- clean Rh(111) surface, surface Rh atom (bonded to 9 Rh, and to Al of the adsorbate; level with the adsorbate-free surface's top heavy atom) beside intact adsorbed AlHMe2, coverage 1.01 per nm²: r²SCAN+rVV10 (remark: at best metastable, as a reacted form is lower) smallest bond length d(Rh–Rh) 2.62 Å, longest Rh–Rh bond 2.80 Å, length of the Rh-Al bond to the adsorbed species 2.45 Å